DFT results

Ag₂InAlSe₄ (I4̄, No. 82) by DFT (r2SCAN) => net moment 0.00 μB/atom
Ag₂CdZn₃Ga₂S₈ (P1, No. 1) by r²SCAN+rVV10 => net moment 0.00 μB/atom
CsAuSnTe₃ (C2/m, No. 12) by r²SCAN+rVV10 => net moment 0.00 μB/atom
Ti₄CO (Imma, No. 74) by DFT (r2SCAN) (remark: the magnetic order is undecided) => net moment 0.13 μB/atom
Mn₅Co₃ (Im3̄m, No. 229) by DFT (r2SCAN) => net moment 1.75 μB/atom
Cu₃SnP₇ (P2₁/m, No. 11) by HSEsol => net moment 0.00 μB/atom
NaInO2 (R-3m) by DFT (r2SCAN) => net moment 0.00 μB/atom
CdZn₄TeSe₄ (Imm2, No. 44) by DFT (r2SCAN) => net moment 0.00 μB/atom
TlTe2 (Cmcm) by r²SCAN+rVV10 => net moment 0.00 μB/atom
RbPt2S3 (R-3m) by DFT (r2SCAN) => net moment 0.00 μB/atom
FePt8 (I4/mmm) by DFT (r2SCAN) => net moment 0.66 μB/atom
cuprite dicopper oxide by HSEsol => net moment 0.00 μB/atom
Eu2VO4 (I4/mmm) by DFT (r2SCAN) (remark: the magnetic order is undecided) => net moment 0.00 μB/atom
ScSbS₃ (Pnma, No. 62) by DFT (r2SCAN) => net moment 0.00 μB/atom
rhodium monoarsenide (RhAs) (Pnma, No. 62) by r²SCAN+rVV10 => net moment 0.00 μB/atom
AgInSeS (I2₁2₁2₁, No. 24) by DFT (r2SCAN) => net moment 0.00 μB/atom
Ni3Se8 (R-3) by DFT (r2SCAN) (remark: the magnetic order is undecided) => net moment 0.09 μB/atom
Nb₃Se₃S (P6₃/m, No. 176) by DFT (r2SCAN) => net moment 0.00 μB/atom
ZrCuGe (Pnma, No. 62) by DFT (r2SCAN) => net moment 0.00 μB/atom
CaMg7Cd16Se16S8 (Pm) by HSEsol => net moment 0.00 μB/atom
MoPd₃ (R3̄m, No. 166) by DFT (r2SCAN) => net moment 0.00 μB/atom
CuV₁₆Si₇O₅₆ (R3̄, No. 148) by DFT (r2SCAN) (remark: the magnetic order is undecided) => net moment 0.01 μB/atom
LaMgAg₄ (Cmmm, No. 65) by DFT (r2SCAN) => net moment 0.00 μB/atom
Mn3Fe2Si3 (P63/mcm) by DFT (r2SCAN) => net moment 1.61 μB/atom